Zn₂PtMn (space group Pmmn, no. 59) was studied in r²SCAN + SOC, where its MAE/V equals 1.22 MJ/m³ and its anisotropy energy E_ani equals 0.43 meV per magnetic atom. TlC3H2S (space group P-1) was studied in r2SCAN meta-GGA, where its m_h at 2° to the (100) plane normal equals 0.67 m₀, its effective hole mass along a direction tilted 10° from the normal to the a–b plane equals 3.1 m₀ and its hole mass m_h at 10° off the b-axis equals 7.6 m₀. Within r²SCAN + SOC, GaIn₂Na₃O₆ (space group C2/m, no. 12) is found to have a spin-orbit-induced spin splitting in the valence band of 0.00 meV, a valence-band spin-splitting coefficient α of 0.00 eV Å, a conduction-band spin splitting of 0.00 meV and a SOC-induced spin-splitting parameter α (conduction band) of 0.00 eV Å. Within r²SCAN+rVV10, NiNF (space group P-3m1) is found to have a convex hull distance ΔE_hull of 152 meV atom⁻¹, an energy of cohesion of 4.53 eV per atom and a calculated density of 5.20 g/cm³.